## *CH₃CH₂I → *CH₃CHI + *H over Mo(110)
harmonic transition-state theory on rev-vdW-DF2 results
remark: this method missed its lab check on barriers; the path may rise further; only an estimate, as no saddle converged; a reactant or product has no intact minimum; further bonds break past the saddle
decadic logarithm of the forward rate coefficient in s⁻¹ at 200 °C: 8.9
decadic logarithm of the forward rate coefficient in s⁻¹ at 300 °C: 9.3
decadic logarithm of the forward rate coefficient in s⁻¹ at 400 °C: 9.7
log10 of the reaction probability per gas-surface collision at 300 °C: 0.0

## splitting of C₂H₆(ads) into 2 CH₃(ads) fragments over Si-terminated tetragonal MoSi₂ (112)
harmonic transition-state theory on optB88-vdW//rev-vdW-DF2 results
remark: the same calculation in rev-vdW-DF2 missed its lab check on barriers
decadic logarithm of the forward rate coefficient in s⁻¹ at 200 °C: -9.3
decadic logarithm of the forward rate coefficient in s⁻¹ at 300 °C: -5.5
decadic logarithm of the forward rate coefficient in s⁻¹ at 400 °C: -2.8
base-10 logarithm of the per-site reverse rate constant in s⁻¹ at 300 °C and unit coverages: -15.6
log10 of the reaction probability per gas-surface collision at 300 °C: -17.0

## *CH₂C(C)C(CH₂)CH₂ → *CH₂C(C)C(CH)CH₂ + *H over Ru(101̄5)
harmonic transition-state theory on optB88-vdW//rev-vdW-DF2 results
remark: the same calculation in rev-vdW-DF2 missed its lab check on barriers
decadic logarithm of the forward rate coefficient in s⁻¹ at 200 °C: 4.1
decadic logarithm of the forward rate coefficient in s⁻¹ at 300 °C: 5.7
decadic logarithm of the forward rate coefficient in s⁻¹ at 400 °C: 6.8
base-10 logarithm of the per-site reverse rate constant in s⁻¹ at 300 °C and unit coverages: 3.0

## AlH(CH₃)₂F* + RhF₅* → Rh(CH₃)F₅* + AlH(CH₃)F* step on the (110) surface of RhAl with mixed Al/Rh termination
harmonic transition-state theory on optB88-vdW//rev-vdW-DF2 results
remark: the same calculation in rev-vdW-DF2 missed its lab check on barriers; a pose with a barely broken bond is lower; only an estimate, as no saddle converged
log10(k_f/s⁻¹) at 200 °C, per site at unit coverages: 0.5
log10(k_f/s⁻¹) at 300 °C, per site at unit coverages: 2.4
log10(k_f/s⁻¹) at 400 °C, per site at unit coverages: 3.7

## SiCl₂CH₃(ads) → CH₃(ads) + SiCl₂(ads) on IrSi(011) with Si termination, axes b < a < c
harmonic transition-state theory on optB88-vdW//rev-vdW-DF2 results
remark: the same calculation in rev-vdW-DF2 missed its lab check on barriers
decadic logarithm of the forward rate coefficient in s⁻¹ at 200 °C: 2.7
decadic logarithm of the forward rate coefficient in s⁻¹ at 300 °C: 4.4
decadic logarithm of the forward rate coefficient in s⁻¹ at 400 °C: 5.6
base-10 logarithm of the per-site reverse rate constant in s⁻¹ at 300 °C and unit coverages: 0.4

## Ta(HF)(NH)F₄(ads) → Ta(NH)F₄(ads) + HF(ads) on ε-TaN(101̄1) (N termination)
harmonic transition-state theory on optB88-vdW//rev-vdW-DF2 results
remark: the same calculation in rev-vdW-DF2 missed its lab check on barriers; a bond is so stretched that an adsorbate may be little more than its pieces; freeing the products takes more than this barrier; no saddle was found on the path; a reactant or product has no intact minimum
decadic logarithm of the forward rate coefficient in s⁻¹ at 200 °C: 12.8
decadic logarithm of the forward rate coefficient in s⁻¹ at 300 °C: 13.0
decadic logarithm of the forward rate coefficient in s⁻¹ at 400 °C: 13.1

## the reaction ScCl2* → ScCl* + Cl* on Sc/Si-terminated ScSi(010) (axes c < a < b)
harmonic transition-state theory on rev-vdW-DF2 results
remark: this method missed its lab check on barriers; the program warned about an electronic state; no saddle was found on the path
decadic logarithm of the forward rate coefficient in s⁻¹ at 200 °C: 3.4
decadic logarithm of the forward rate coefficient in s⁻¹ at 300 °C: 5.2
decadic logarithm of the forward rate coefficient in s⁻¹ at 400 °C: 6.4
base-10 logarithm of the per-site reverse rate constant in s⁻¹ at 300 °C and unit coverages: 12.1

## CHCC(C)CHCHC(ads) → CHCCCHCHC(ads) + C(ads) on Ir(211)
harmonic transition-state theory on r²SCAN+rVV10//rev-vdW-DF2 results
remark: the same calculation in rev-vdW-DF2 missed its lab check on barriers; a much lower path may exist
decadic logarithm of the forward rate coefficient in s⁻¹ at 200 °C: -3.8
decadic logarithm of the forward rate coefficient in s⁻¹ at 300 °C: -0.9
decadic logarithm of the forward rate coefficient in s⁻¹ at 400 °C: 1.2
base-10 logarithm of the per-site reverse rate constant in s⁻¹ at 300 °C and unit coverages: -4.7

## CH₃CCHC(CH₃)O* → CH₃CCH* + CH₃CO* on Si-terminated CoSi₂(111)
harmonic transition-state theory on RPBE//rev-vdW-DF2 results
decadic logarithm of the forward rate coefficient in s⁻¹ at 200 °C: 5.9
decadic logarithm of the forward rate coefficient in s⁻¹ at 300 °C: 7.0
decadic logarithm of the forward rate coefficient in s⁻¹ at 400 °C: 7.8
base-10 logarithm of the per-site reverse rate constant in s⁻¹ at 300 °C and unit coverages: 4.4

## HCHO* → HCO* + H* on Al/Co-terminated CoAl(110)
harmonic transition-state theory on r²SCAN+rVV10//rev-vdW-DF2 results
remark: the same calculation in rev-vdW-DF2 missed its lab check on barriers; the slab's lower magnetic state isn't used
decadic logarithm of the forward rate coefficient in s⁻¹ at 200 °C: 13.0
decadic logarithm of the forward rate coefficient in s⁻¹ at 300 °C: 13.1
decadic logarithm of the forward rate coefficient in s⁻¹ at 400 °C: 13.1
base-10 logarithm of the per-site reverse rate constant in s⁻¹ at 300 °C and unit coverages: 7.6
log10 of the reaction probability per gas-surface collision at 300 °C: 0.0

## cleavage of hydrogen from surface-bound PH₂, with PH and H both staying adsorbed, on θ-CuAl₂(001) terminated by aluminum
harmonic transition-state theory on r²SCAN+rVV10//rev-vdW-DF2 results
remark: the same calculation in rev-vdW-DF2 missed its lab check on barriers
decadic logarithm of the forward rate coefficient in s⁻¹ at 200 °C: 9.0
decadic logarithm of the forward rate coefficient in s⁻¹ at 300 °C: 9.7
decadic logarithm of the forward rate coefficient in s⁻¹ at 400 °C: 10.2
base-10 logarithm of the per-site reverse rate constant in s⁻¹ at 300 °C and unit coverages: 5.0

## surface reaction CHC* + O* ⟶ C2* + OH* on the Cu(111) slab
harmonic transition-state theory on r²SCAN+rVV10//rev-vdW-DF2 results
remark: the same calculation in rev-vdW-DF2 missed its lab check on barriers
log10(k_f/s⁻¹) at 200 °C, per site at unit coverages: 4.0
log10(k_f/s⁻¹) at 300 °C, per site at unit coverages: 5.6
log10(k_f/s⁻¹) at 400 °C, per site at unit coverages: 6.8
base-10 logarithm of the per-site reverse rate constant in s⁻¹ at 300 °C and unit coverages: 4.8

## reaction Ni(CH2CHCH)(Cp)* → Ni(Cp)* + CH2CHCH* on Ni-terminated δ-Ni2Si(100) (axes b < a < c)
harmonic transition-state theory on optB88-vdW//rev-vdW-DF2 results
remark: the same calculation in rev-vdW-DF2 missed its lab check on barriers
decadic logarithm of the forward rate coefficient in s⁻¹ at 200 °C: 9.4
decadic logarithm of the forward rate coefficient in s⁻¹ at 300 °C: 10.1
decadic logarithm of the forward rate coefficient in s⁻¹ at 400 °C: 10.6
base-10 logarithm of the per-site reverse rate constant in s⁻¹ at 300 °C and unit coverages: 9.4

## N–O bond cleavage in adsorbed NO, leaving N* and O*, on TaSi₂(101̄2) with Si termination
harmonic transition-state theory on rev-vdW-DF2 results
remark: this method missed its lab check on barriers; the surface itself rearranges
decadic logarithm of the forward rate coefficient in s⁻¹ at 200 °C: 10.1
decadic logarithm of the forward rate coefficient in s⁻¹ at 300 °C: 10.7
decadic logarithm of the forward rate coefficient in s⁻¹ at 400 °C: 11.0
base-10 logarithm of the per-site reverse rate constant in s⁻¹ at 300 °C and unit coverages: -18.3

## SiFI* → SiF* + I* on Ni/Si-terminated NiSi(111)
harmonic transition-state theory on rev-vdW-DF2 results
remark: this method missed its lab check on barriers; the surface itself rearranges; an adsorbate has partly split; the saddle has no imaginary mode on a rigid slab; the saddle is mainly another motion than the bond's breaking
decadic logarithm of the forward rate coefficient in s⁻¹ at 200 °C: 11.1
decadic logarithm of the forward rate coefficient in s⁻¹ at 300 °C: 11.3
decadic logarithm of the forward rate coefficient in s⁻¹ at 400 °C: 11.4

## the reaction Al(CH3CH(CH2)CH3)Cl2* → Al(CH3CH(CH2)CH3)Cl* + Cl* on Al-terminated Al3Ta(110)
harmonic transition-state theory on optB88-vdW//rev-vdW-DF2 results
remark: the same calculation in rev-vdW-DF2 missed its lab check on barriers
decadic logarithm of the forward rate coefficient in s⁻¹ at 200 °C: 7.7
decadic logarithm of the forward rate coefficient in s⁻¹ at 300 °C: 8.7
decadic logarithm of the forward rate coefficient in s⁻¹ at 400 °C: 9.4
base-10 logarithm of the per-site reverse rate constant in s⁻¹ at 300 °C and unit coverages: 12.2
log10 of the reaction probability per gas-surface collision at 300 °C: 0.0